Computed values

crystal & symmetry & case & functional & result \\
\hline
Sc8Cd3Ag & C2/m & +1.12% shear strain between [010] and [100] & PET-OMAD-S (machine-learned potential) & energy difference ΔE with respect to the unstrained lattice 0.250 meV atom⁻¹; shear stress 0.329 GPa \\
W2Ru5Ni & Amm2 & +2% biaxial strain in the (001) plane, other dimensions held & PBEsol & energy difference ΔE with respect to the unstrained lattice 25.07 meV atom⁻¹; average in-plane stress (tensile positive) 14.05 GPa \\
Sr$_{3}$Ga$_{3}$Ge$_{2}$TaO$_{14}$ & P321, #150 & under biaxial strain of +1% in the (0001) plane & MACE-MPA-0 (machine-learned potential) & energy difference ΔE with respect to the unstrained lattice 1.222 meV atom⁻¹; average in-plane stress (tensile positive) 1.367 GPa \\
delafossite AgAlO2 & R-3m & -0.8% uniaxial strain along [1-100] & SOGGA11 & energy difference ΔE with respect to the unstrained lattice 0.769 meV atom⁻¹; stress along the uniaxial loading direction (positive for tension) -2.141 GPa \\
C$_{28}$H$_{16}$N$_{2}$ & C2/c, #15 & [010], [001] shear strain component = +1.2% & r2SCAN+D3(BJ) & energy difference ΔE with respect to the unstrained lattice 0.015 meV atom⁻¹; shear stress -0.003 GPa \\
RhIn$_{3}$ & P4$_{2}$/mnm, #136 & under biaxial strain of +0.75% in the (110) plane & PET-OMat-S (machine-learned potential) & energy difference ΔE with respect to the unstrained lattice 0.968 meV atom⁻¹; average in-plane stress (tensile positive) 0.878 GPa \\
CsRbV$_{2}$N$_{4}$ & F$\bar{4}$3m, #216 & under biaxial strain of -3.6% in the (001) plane & r²SCAN & energy difference ΔE with respect to the unstrained lattice 19.95 meV atom⁻¹; average in-plane stress (tensile positive) -4.894 GPa \\
Ag$_{2}$HgSnSTe$_{3}$ & Cm, #8 & under biaxial strain of -1.6% in the (010) plane & r²SCAN & energy difference ΔE with respect to the unstrained lattice 3.204 meV atom⁻¹; average in-plane stress (tensile positive) -1.002 GPa \\
CrFe$_{4}$Rh & F$\bar{4}$3m, #216 & under biaxial strain of +1.5% in the (001) plane & SevenNet-0 (machine-learned potential) & energy difference ΔE with respect to the unstrained lattice 3.698 meV atom⁻¹; average in-plane stress (tensile positive) 3.370 GPa \\
Ag7Al & Fmmm & +4.5% shear strain between [010] and [100] & GFN1-xTB (tight binding) & energy difference ΔE with respect to the unstrained lattice 3.971 meV atom⁻¹; shear stress 1.454 GPa \\
Ti$_{3}$Si$_{5}$C$_{8}$ & P3m1, #156 & under biaxial strain of +2% in the (11$\bar{2}$0) plane & PBEsol & energy difference ΔE with respect to the unstrained lattice 10.91 meV atom⁻¹; average in-plane stress (tensile positive) 8.013 GPa \\
CaZnO2 & Pmmn & +2.4% biaxial strain in the (001) plane, other dimensions held & rigid-ion Morse (force field) & energy difference ΔE with respect to the unstrained lattice 12.02 meV atom⁻¹; average in-plane stress (tensile positive) 6.598 GPa \\
Cu3Au-type TiPt$_{3}$ & - & ε_[110] = -1%, uniaxial & r²SCAN & energy difference ΔE with respect to the unstrained lattice 1.569 meV atom⁻¹; stress along the uniaxial loading direction (positive for tension) -3.386 GPa \\
Ta$_{3}$Nb$_{2}$CrC$_{6}$ & P3m1, #156 & ε_[1$\bar{1}$00] = -4.5%, uniaxial & PET-OMat-S (machine-learned potential) & energy difference ΔE with respect to the unstrained lattice 28.41 meV atom⁻¹; stress along the uniaxial loading direction (positive for tension) -19.09 GPa \\
RbBrCl$_{2}$ & R$\bar{3}$m, #166 & under biaxial strain of +2% in the (0001) plane & r²SCAN & energy difference ΔE with respect to the unstrained lattice 1.790 meV atom⁻¹; average in-plane stress (tensile positive) 0.567 GPa \\
Al$_{2}$Se$_{3}$S$_{2}$ & Cm, #8 & ε_[010] = +1%, uniaxial & PET-OMAD-S+D3(BJ) (machine-learned potential) & energy difference ΔE with respect to the unstrained lattice 0.751 meV atom⁻¹; stress along the uniaxial loading direction (positive for tension) 1.147 GPa \\